[CCSD(T)//ωB97X-D3(BJ)] gaseous CF3Cl, name: chlorotrifluoromethane (remark: not checked against measurements): adiabatic EA with a considerably stretched optimized anion = 0.32 eV
[CCSD(T)//ωB97X-D3(BJ)] gas-phase dissociation GaMe(O2CH) → Ga(O2CH) + CH3 (remark: not checked against measurements): energy required to break the bond at T = 0 K = 1.03 eV
[scalar-relativistic r²SCAN] single gas-phase pair of neutral Ca and Hg atoms, lowest electronic state found, unrestricted calculation: net unpaired electron count at an internuclear distance of 0.3 Å = 0.00, net unpaired electron count at an internuclear distance of 0.35 Å = 0.00, net unpaired electron count at an internuclear distance of 0.4 Å = 0.00, net unpaired electron count at an internuclear distance of 0.45 Å = 0.00, net unpaired electron count at an internuclear distance of 0.5 Å = 4, net unpaired electron count at an internuclear distance of 0.6 Å = 4
[r²SCAN+rVV10] free-standing brookite TiO2(001) slab with 2 cation layers, clean slab, indexed to a 9.2 × 5.4 × 5.1 Å bulk cell (remark: not checked against measurements; the film left that phase as it relaxed, and what it became depends on the search): effective coordination number (ECoN) of cation layer 1, counted from the surface (average of the two surfaces) = 4.2
[HSE06 (partly with r²SCAN force constants) + T-matrix and Boltzmann transport] GaAs, substitutional H on the As site, q = -2, H relaxed off-site to a vacancy–interstitial-like geometry, no electron–phonon scattering, defect density 1e20 cm⁻³ (remark: the same calculation in r2SCAN missed its lab check on dopants that give free carriers; the defect's scattering is probably a little low; may not be converged in the phonon mesh; from a small supercell, whose images affect the defect strongly; rough, as an atom is too loosely held to be harmonic): κ_lat at room temperature with the defect modeled as a pure force-constant perturbation = 9.59 W/(m K)
[HSE06] host-network oxygen near the interface of a-InGaZnO4 covered by a-Al2O3, 1.2 Å into the amorphous Al2O3 from interface 1, total charge +1, reaction: O-H → H on another O, sought towards the channel's middle (remark: one path at one site in one model; not checked against measurements): E_a,fwd = 0.29 eV
[PBEsol] Hf2Ni in I4/mcm, relaxed using the r2SCAN functional: specific Sharvin conductance, (001) plane = 0.367 ×10¹⁵ S/m², specific Sharvin conductance, (100) plane = 0.327 ×10¹⁵ S/m², specific Sharvin conductance, (110) plane = 0.313 ×10¹⁵ S/m², specific Sharvin conductance, (101) plane = 0.357 ×10¹⁵ S/m², specific Sharvin conductance, (111) plane = 0.346 ×10¹⁵ S/m²
[r²SCAN+rVV10] Si4O5N2 glass, one CH4 molecule, at one cell's bottleneck, in a ring of 9 Si, 2 N and 7 O atoms, centred 1.94 Å from the nearest atom of the undisturbed glass, closest contact H to N 2.05 Å, at the transition state (remark: a learned potential made the glass): guest harm. vib. freq. (7th highest, glass fixed) = 1390 cm^-1, guest harm. vib. freq. (8th highest, glass fixed) = 1370 cm^-1, guest harm. vib. freq. (9th highest, glass fixed) = 1340 cm^-1, guest harm. vib. freq. (10th highest, glass fixed) = 850 cm^-1, guest harm. vib. freq. (11th highest, glass fixed) = 520 cm^-1, guest harm. vib. freq. (12th highest, glass fixed) = 470 cm^-1
[r²SCAN] amorphous In-Ga-Zn oxide (In:Ga:Zn = 1:4:1), Ga atom (bonded to 5 O; 3.03 Å from the defect) at interstitial H (charge +1; as a hydroxyl; nearest metals In at 2.4 Å, Ga at 2.5 Å, Ga at 2.6 Å, Ga at 2.8 Å and Ga at 3.0 Å) (remark: such values missed their lab check; a learned potential made the glass): quadrupole interaction constant C_Q of the ⁷¹Ga nucleus = -10.4 MHz, η_Q = 0.60
[LAK on r²SCAN geometries] amorphous In-Ga-Zn oxide (In:Ga:Zn = 1:2:1), In atom (bonded to 5 O and 1 H; to 5 O without the defect; 1.84 Å from the defect) at an O vacancy holding one H (charge +1; as H on metal; the missing O was bonded to 1 In and 2 Ga; nearest metals Ga at 1.8 Å, In at 1.9 Å, Ga at 2.2 Å, Ga at 3.6 Å and Ga at 3.7 Å) (remark: such values missed their lab check, which had only other elements; a learned potential made the glass; includes a lasting rearrangement of the glass): ¹¹⁵In NQCC (C_Q) = -207 MHz
[HSE06] ZnO, F–N defect pair (F_{O}–N_{O}), charge +1, spin 1/2, about Cs symmetry, nucleus: N with 4 Zn at 1.91 to 2.04 Å, part of the defect and with the most spin: ¹⁴N Fermi contact hyperfine constant = 19.5 MHz, ¹⁴N dipolar HFCC A_dip (A∥ = A_iso + 2A_dip) = 31.6 MHz, e²Qq/h (¹⁴N) = 5.48 MHz, quadrupolar asymmetry parameter η_Q = 0.04, N↑ − N↓ in the atom's Voronoi cell = 0.685 electrons, net s-electron spin within the atom's projector augmented-wave sphere = 0.016 electrons
[PBEsol] P42/nmc-phase Hf0.5Zr0.5O2 whose cation sites are 6.25% La and whose O sites are 1.56% vacant, the vacancies compensating the dopant, lattice-matched to the polar phase's (111) plane under +2% biaxial strain, own minimum-energy orientation, cation disorder from a single Hf15Zr15La2O63 SQS (remark: the same calculation in r2SCAN+rVV10 missed its lab check; the tetragonal cell is distorted, and is tetragonal only on average): mean static dielectric constant at fixed strain = 34.5, strain-clamped static relative permittivity normal to the film, c axis at about 55° to the normal = 29.4, smallest principal component of the clamped static dielectric tensor = 22.6, ε_2^S (static, ε_1^S ≤ ε_2^S ≤ ε_3^S, principal values) = 33.0, maximum principal value of the clamped static dielectric tensor (constant strain) = 47.8
[r²SCAN] amorphous InGaZnO4 of low density (5.24 g/cm³), O atom (bonded to 1 In, 1 Ga and 1 Zn; 2.84 Å from the defect) at an O vacancy holding one H (charge +1; as H on metal; the missing O was bonded to 1 In, 1 Ga and 1 Zn; nearest metals Zn at 1.9 Å, In at 2.2 Å, Zn at 2.7 Å, Ga at 2.9 Å and In at 3.2 Å) (remark: not checked against measurements; a learned potential made the glass; without the cell's charged background, about 0.2 eV higher per unit of positive charge; with the core hole its sign may differ): O 1s binding energy shift in the initial-state approximation, relative to the O mean in the pristine film = 0.23 eV, O 1s BE shift (initial state only, same atom, defective minus pristine) = 0.25 eV
[r²SCAN+rVV10] one Ir atom on free-standing pristine monolayer 1T-PtS2, at the transition state for passing through: distance from the sheet's mid-plane = 0.86 Å, Bader charge of Ir = 0.44 e, Ir magnetic moment (Hirshfeld) = 0.09 μ_B, total spin moment M_tot = 1 μ_B, minimum Ir–S separation = 2.22 Å, minimum Ir–Pt separation = 2.49 Å
[ωB97M-V/SMD//B3LYP-D4] the third intermediate in the aqueous cleavage of the Si-N bond of SiF3-N(SiH3)2 (a cluster model of silicon nitride) by water (helped by NH4⁺), 3 further explicit waters, etchant at 1 mol/L, associative path; at this point: adduct: WBI of the Si–N bond to the leaving group = 0.43, IAO charge on the central Si atom = 1.99 e, IAO atomic charge on the departing N atom = -1.11 e, Wiberg bond order of the new Si–O bond = 0.73
[HSE06] β-Si3N4, substitutional Li on the Si site, μ_i = μ_i(pure element) for every species (remark: not checked against measurements): formation energy ΔE_f with the Fermi level at the center of the bandgap = 3.85 eV, favoured charge state with the Fermi energy at the middle of the band gap = -3 e, defect formation energy at the valence band maximum (q = +3) = 6.75 eV, defect formation energy at the valence band maximum (q = 0) = 7.96 eV, defect formation energy at the valence band maximum (q = -1) = 8.79 eV, defect formation energy at the valence band maximum (q = -2) = 10.26 eV